| Compound | Symmetry | Case | Functional | Remark | Result |
|---|---|---|---|---|---|
| thermal ALD of CuAl2 on Al/Cu-terminated θ-CuAl2(101) from Cu(P(CH3)3)Cp, then Al(CH3)2Cl, then H2 | - | doses: 10 Pa for 2 s then 100 Pa for 10 s then 100 Pa for 10 s, with 5 s purges | a mean-field microkinetic model on RPBE//rev-vdW-DF2 (worse than guessing on published processes) | this model missed its lab check; the precursor already loosens a ligand as it lands; the model has no sink for the precursor's carbon, so any that stays limits growth; saturation is unsure, as dense layers rebuild the surface; no growth of CuAl2, with solid C favoured; that may be false, as this functional puts deposition too far uphill; not yet steady | net Al growth per cycle (100 °C) 0.00 atoms/nm²; net Cu growth per cycle (100 °C) 0.011 atoms/nm² |
| cation-deficient wurtzite ZnO with 4.17% of cation sites vacant to compensate Zr on 4.17% of cation sites | - | fully relaxed, single Zn44Zr2O48 SQS, single domain | DFT (PBEsol) | not checked against measurements; the gap is narrow, which makes responses unsure | elastic constant C11 177 GPa; elastic constant C12 107 GPa; elastic constant C13 94 GPa; elastic constant C33 160 GPa; elastic constant C44 33 GPa |
| gaseous SnCl2(OMe2) | - | name: dichloro(dimethyl ether)tin | binary-encounter-Bethe (BEB) theory on Hartree-Fock orbitals with an ωB97M-V threshold | this method missed its lab check | peak total electron-impact ionization cross section 17.1 Å² |
| amorphous Ga-Zn oxide (Ga:Zn = 5:1) | - | Ga atom (with a share of the trapped electrons; neighbours O at 1.89, 1.93 and 1.96 Å; H at 2.13 Å; nearest metal Ga at 2.51 Å; 1.59 Å from the defect) at an O vacancy holding one H (charge -1; as H on metal; the missing O was bonded to 3 Ga; nearest metals Ga at 1.6 Å, Ga at 2.1 Å, Ga at 2.2 Å, Zn at 3.2 Å and Ga at 3.6 Å) | r2SCAN meta-GGA | a learned potential made the glass; metals trap two of the electrons | gain of s electrons in the atom's sphere (relative to the same atom without the defect) 0.07 |
| RhAl(110) slab with one Ir atom substituted at the Rh site 0.2 Å below its Al/Rh-terminated surface | - | - | RPBE on rescaled rev-vdW-DF2 geometries | the same calculation in rev-vdW-DF2 missed its lab check on pure metals; reference state: run without spin, though it may be magnetic | segregation energy (from the like site 4.3 Å deep, negative if this site is favored) -0.01 eV |
| HfSiO4 | I41/amd | Zn on Hf's site, charge -1, spin 1/2, about Cs symmetry, nucleus: O with 1 Si at 1.62 Å, 1 Hf at 2.16 Å and 1 Zn at 2.16 Å, 2.59 Å from the atom with the most spin | HSE06 hybrid DFT | this charge is never the stable one | net p spin on the atom (in its PAW sphere) 0.018 electrons |
| otherwise bare NiSi(010) slab (Pnma, with b the smallest lattice parameter) carrying 0.9 O adatoms per nm² | - | reaction H2O(g) → O(surface) + H2(g), surface area of 1.13 nm² per cell | RPBE//r2SCAN+rVV10 | not checked against measurements; a rebuilt layer, which a real surface needn't reach; the starting surface has a lower form | mean reaction energy (from zero up to this coverage) -0.63 eV |
| rutile SnO2 | P42/mnm | Cr on Sn's site, charge -1, spin 3/2, about D2h symmetry, nucleus: O with 1 Cr at 2.02 Å and 2 Sn at 2.03 to 2.04 Å, 2.02 Å from the atom with the most spin, mean of 4 alike | DD-PBE0 on HSE06 geometries | - | isotropic ¹⁷O hyperfine coupling a 3.19 MHz; axial ¹⁷O hyperfine coupling b (A∥ = a + 2b) -1.19 MHz; quadrupole coupling eQVzz/h of ¹⁷O 6.25 MHz; net spin on the atom (in its Voronoi cell) 0.015 electrons |
| Fe_Ga near the a-Al2O3/a-InGa3Zn2O8 interface | - | interface 1, depth 0.4 Å into a-InGa3Zn2O8, 4 oxygen neighbors | r2SCAN meta-GGA | one site in one model; the glass itself may hold the carrier; includes a wider rearrangement of the stack; not converged with the cell's size; an unsure charge correction | transition level above valence band of amorphous InGa3Zn2O8 (+3/+2) 0.35 eV; transition level above valence band of amorphous InGa3Zn2O8 (+2/+1) 0.82 eV; transition level above valence band of amorphous InGa3Zn2O8 (+1/0) 1.31 eV |
| Ga(CH3)3 on the clean Ni (100) face | - | molecularly adsorbed at 1.04 per nm² | r2SCAN+rVV10 | at best metastable, as a reacted form is lower in r2SCAN+rVV10 | deformation energy of the surface 0.30 eV; deformation energy of the adsorbate 1.16 eV; interaction energy of the deformed adsorbate and surface -3.19 eV; nonlocal dispersion term of the adsorption energy -0.55 eV |
| OH-terminated α-Al2O3(0001) with 15.3 bridging OH nm⁻² | - | band of the Mo-F stretch of F bonded to Mo (mixed with the Al-O stretch of OH bonded to two Al; the lower in wavenumber of 2 such; one mode per cell) at the reacting site before the step O-H* + O-MoF5* → (O)2MoF4* + HF (earlier: MoF6 binds at O-H and loses F as HF), in-plane cell area of 1.4 nm² | rev-vdW-DF2 | - | mean length of the stretching bonds 1.906 Å |
| clean (110) surface of tantalum | - | F atom (bonded to 3 Ta of the surface; one of 2 alike) of reacted NF3 (split into N (on Ta) and 3 × F (on Ta)), adsorbate coverage of 0.81 per nm² | PBEsol ΔSCF on r2SCAN+rVV10 geometries | not checked against measurements; other products may be lower | core-level F 1s binding-energy shift (relative to F bonded to N in gaseous NF3, after adding the adsorbate-free surface's work function) -4.13 eV |
| substitutional boron on an nickel site in a-Ni60Nb40 | - | averaged over sites | RPBE on r2SCAN geometries | the same calculation in r2SCAN missed its lab check; a learned potential made the glass; some hops differ from the host atom's; only 2 sites gave a value; sites were chosen for an easy hop of the host's atom | activation energy of the vacancy hop relative to Ni's own (barrier difference less binding) 0.10 eV |
| AlN(0001), with NH2 on three in four of the top Al atoms and NH3 on the rest | - | surface N atom (bonded to 2 H, and to C of the adsorbate; accepting an H bond from N, donating an H bond to N; 1.8 Å above the adsorbate-free surface's top heavy atom) beside reacted CO2 (turned into CH2NO2 (with NH2 from the slab, on Al)), coverage 1.00 per nm² | PBEsol ΔSCF on r2SCAN+rVV10 geometries | its lab check passed, but had no case like this; the slab has an unscreened polarization field; the slab's own field lowers the top's lines by roughly 0.55 eV against the substrate's; other products may be lower | core-level N 1s binding energy (from the vacuum level of the adsorbate-free surface, calibrated to one measured line) 403.61 eV; core-level N 1s binding-energy shift (relative to the substrate's own line) 2.77 eV |
| SiCl4 adsorbed on Ru/Si-terminated CsCl-type RuSi(110) precovered with 6.2 Cl per nm² | - | 0.97 nm² cell | rev-vdW-DF2 | - | net Bader charge on the adsorbate 0.00 e; work function change on adsorption -0.02 eV; highest harmonic wavenumber of the adsorbate 594 cm-1 |
| PtSi growth on Si-terminated PtSi(011) (unit cell with b < a < c) by thermal ALD with Pt(CH2CHCH2)2 dosed first and SiH2I2 second | - | doses: 10 Pa for 2 s then 100 Pa for 10 s, with 5 s purges | a mean-field microkinetic model on RPBE//rev-vdW-DF2 (worse than guessing on published processes) | this model missed its lab check; growth from the precursor alone may be false; the model has no sink for the precursor's carbon, so any that stays limits growth; some by-products' volatility is assumed; no growth of PtSi; that may be false, as this functional puts deposition too far uphill | net Pt growth per cycle (200 °C) 0.00 atoms/nm²; net Si growth per cycle (200 °C) 0.00 atoms/nm² |